DFT results

| formula | symmetry | case | theory | remark | E_surf [J/m²] |
|---|---|---|---|---|---|
| Li₆NCl₃(112̄0) | P3̄m1 | 7.2 Å thick | r2SCAN | - | 0.5 |
| Hf₅Co₄Pd(1 0 1) | P4/mmm | 9.2 Å thick | HSE06 | doubtful: it includes the strain energy of another functional's geometry | 2.5 |